Computed values

crystal & space group & case & theory & density of states N(E) averaged over approximately E$_F$ ± 0.4 eV [states/eV per atom] \\
\hline
L12 MgPt$_3$ & - & neutral Mg vacancy (V$_{\mathrm{Mg}}$), 32-atom simulation cell & r²SCAN+SOC & 0.763 \\
AgPd$_{12}$Y$_3$ & P4/mmm, No. 123 & neutral Y vacancy (V$_{\mathrm{Y}}$) (site 1 of 2), 32-atom simulation cell & HSE06 hybrid DFT & 0.511 \\
Hf$_2$MoPd & Fm$\bar{3}$m, No. 225 & - & vdW-DF2 & 0.522 \\
AlIn$_5$N$_4$P$_2$ & P3m1, No. 156 & - & GAM & 0.084 \\